First-principles data

TiO2(110) surface [I4_1/amd], anatase structure, 16.0 Å slab, relaxed in the 1×1 cell, cut between atomic planes 1.34 Å apart, with Ti and O outermost on both sides, for the Ti atom 0.95 Å below the outermost atom; DFT (r2SCAN) (remark: may depend on the slab's thickness; the clean faces are a reconstruction, which may need heat to form); outward displacement from the ideal bulk position 0.26 Å; displacement parallel to the surface from the ideal bulk site 1.54 Å; net Bader charge 2.28 e; nearest Ti–O separation 1.803 Å
amorphous InGaZnO4 with 6.9 OH per nm², band of the Ga-O stretch of O bonded to Ga and Si (mixed with the Si-O stretch of O bonded to Ga and Si; 2 modes per cell) at the reacting site after the step O-H* + O-SiH2(NEt2)* → (O)2SiH2* + HNEt2 (earlier: SiH2(NEt2)2 binds at O-H and loses NEt2 as HNEt2), 1.2 nm² cell; rev-vdW-DF2 (remark: one small patch, and a learned potential made the glass; the product may have lower forms); average bond length for the stretching mode 1.812 Å
a-InGaZnO (In:Ga:Zn = 2:1:2), O atom (bonded to 1 In and 2 Zn; 3.78 Å from the defect) at an O vacancy holding one H (charge -1; as H on metal; the missing O was bonded to 1 In, 1 Ga and 1 Zn; nearest metals Ga at 1.8 Å, Zn at 1.9 Å, Zn at 2.5 Å, In at 2.7 Å and Ga at 3.6 Å); LAK on r²SCAN geometries (remark: such values missed their lab check; a learned potential made the glass; it may ionize in a larger cell; metals trap two of the electrons, and in HSE06 such forms are almost never as stable as charge +1); NQCC C_Q for ¹⁷O 5.15 MHz
free-standing (111) slab of polar orthorhombic (Pca21) HfO2 with 6 cation layers, c as polar axis, positive polar surface functionalized with OH⁻ and negative one with H⁺, areal density 1 per 45 Å² each; r²SCAN+rVV10 (remark: not checked against measurements); film-center polar displacement along the bulk polar direction divided by the bulk polar displacement 103 %; magnitude of the lateral cation–anion polar displacement at the film's mid-thickness 0.233 Å; polar displacement of cations relative to anions at the film center, toward the positive surface 0.180 Å
bare CoSi2(111), ending in a Si-Co-Si trilayer, ordered monolayer of the thiol C4H10S (R-SH → RS* + ½ H2, R = butyl), 5.47 × 10¹⁴ molecules/cm², 2 per cell; rev-vdW-DF2; total number of gauche linkages in the tails 0 per cell; average number of bonds to the surface 2 per molecule; mean bonding distance between sulfur in the molecule and silicon in the surface 2.23 Å; mean bonding distance between sulfur in the molecule and cobalt in the surface 2.32 Å
hexagonal BN, Al-B pair (AlB–BN), using measured cell parameters, net charge +2; DFT (r2SCAN) (remark: such values missed their lab check); N 1s XPS binding energy shift from the pristine host (initial-state approximation, one atom 3.4 Å away from the defect center) 1.27 eV
(0001)-oriented α-quartz (SiO2) with surface fluorine at an areal density of 9.7 atoms/nm², etch step (*O)2SiF2 + HF(g) + NH3(g) → (*O)SiF3 + *OH + NH3(g) (HF breaking the Si-O back bond, with NH3 as the proton's relay), periodic slab with a lateral area of 1.44 nm²; HSE06-D3(BJ)//r²SCAN+rVV10 with a CCSD(T) cluster correction (remark: r2SCAN+rVV10 missed its lab check on barriers; a barrierless path may exist; a higher saddle may lie on the way; the saddle covers only a later part of the step); activation energy relative to the start of the reaction path 0.26 eV; transition-state energy minus the sum of the isolated reactant energies -0.39 eV
Ta2AlC [P6_3/mmc], Fe on the Al site (FeAl); DFT (r2SCAN) (remark: not checked against measurements); dissolution energy of Fe with elemental bulk Fe and Al as reference states 1.07 eV
hexagonal La2O3 [P-3m1], C on La's site, net spin 0 μB at charge -1 and 1 μB at charge -2, in a metastable form at charge -1; hybrid DFT (HSE06) (remark: it has rearranged away from the named sites; one charge is never the lowest (negative U); the same atoms are lower as another defect; the host also self-traps holes; from an extrapolated curve; such barriers missed their lab check, and real ones can be far lower); hole capture barrier from Marcus theory (initial charge state -2) 1.92 eV
hafnon (HfSiO4), La-Ti pair (LaHf–TiHf), lowest-energy configuration for each charge state; hybrid DFT (HSE06) (remark: not checked against measurements); (1+/0) thermodynamic transition level above the valence band edge 0.29 eV; d(E_T − E_V)/dp, +1/0 level -5 meV/GPa; linear pressure coefficient of E_CBM − ε(+1/0) 30 meV/GPa
initially bare Mo(110), then modified (added Cl: 1.2 per nm²), recoil ejection of MoCl from the surface, kick along the outward normal to the group MoCl as a whole with ligands that it shared with its neighbours, which has 10 Mo-Mo and 2 Cl-Mo bonds to the surface and whose Mo lies 1.92 Å below the highest atom, 0.84 nm² cell at 0 K, one trajectory after a recoil of 9.083 eV; r²SCAN molecular dynamics; attractive force drawing MoCl back to the surface after 155.69 fs 1.26 eV/Å; attractive force drawing MoCl back to the surface after 204.81 fs 0.64 eV/Å; attractive force drawing MoCl back to the surface after 276.26 fs 0.22 eV/Å
otherwise clean GaAs(110) surface, reaction C2H5* + H* → C2H6(g) (recombinative desorption) at two bonded surface atoms (Ga-C2H5 and As-H), 1.35 nm² slab cell; r²SCAN+rVV10; d(C–H) at the TS (bond formed) 1.61 Å; TS bond length of the Ga–C bond that is cleaved 2.15 Å; TS bond length of the As–H bond that is cleaved 1.83 Å; lower bound on the size of the imaginary frequency along the reaction coordinate at the TS 1105 1/cm
reaction Ti(N(CH3)2)4* → Ti(CH3NCH2)(N(CH3)2)3* + H* on Si-terminated C54-TiSi2(111) precovered with 5.5 I per nm², simulation cell of 1.82 nm² in the surface plane; harmonic transition-state theory on optB88-vdW//rev-vdW-DF2 (remark: the same calculation in rev-vdW-DF2 missed its lab check on clean surfaces' barriers; the barrier may be too high, as the path starts above the reactants' lowest state; any barrier to entering the layer is left out; may be too fast, as any rise to the separated fragments isn't counted); log10 of the reactive sticking coefficient at 300 °C, neglecting site blocking by the layer -4.2
amorphous silicon oxycarbide with 9% C and no H (modelled as Si42C10O64), reaction Si-O + HBr → Si-Br + H-O of one molecule with one Si-O bond, at one 1.65 Å bond picked for a low transition state, with the attacked Si bonded to 3 O and 1 C, and the leaving O to 2 Si at an angle of 92° to the bond; r²SCAN+rVV10 (remark: barely checked against measurements; the glass is a bond-switching model; probably about 0.2 eV too low, to judge by coupled cluster on molecules; the highest of 2 saddles); TS energy (relative to the isolated molecule and bare glass) -0.02 eV; ΔE‡ relative to the molecule's lowest minimum beside the bond 0.52 eV
a-InGaZnO (In:Ga:Zn = 1:1:4), O atom (bonded to 4 Zn; 3.84 Å from the defect) at an O vacancy with one H 2.1 Å away (charge -1; as H on metal; the missing O was bonded to 1 Ga and 2 Zn; the metals nearest to the vacant site are Ga at 1.5 Å, Zn at 1.6 Å, Zn at 1.9 Å, Ga at 3.3 Å and Zn at 3.4 Å); DFT (r2SCAN) (remark: not checked against measurements; a learned potential made the glass; it may ionize in a larger cell; metals trap two of the electrons, and in HSE06 such forms are almost never as stable as charge +1; without the cell's charged background, about 0.2 eV higher per unit of positive charge; with the core hole its sign may differ); initial-state O 1s core-level binding energy shift relative to the O average in the defect-free film -0.04 eV; initial-state O 1s core-level binding energy shift relative to the same atom in the defect-free structure -0.03 eV
otherwise clean AlN(10-10), reaction N2H4(g) + H* → N2H3* + H2(g) (exchange with a surface group; the molecule's H atom bonds to the surface group's H atom, and the rest of the molecule stays on the surface) at a surface Al atom, periodic cell with a 1.23 nm² cross section; HSE06-D3(BJ)//r²SCAN+rVV10 (remark: its k-points omit Γ, so the gap may be too wide; the saddle covers only a later part of the step; the saddle may be that of another motion); calculated thin-slab band gap including surface states at the transition state 4.10 eV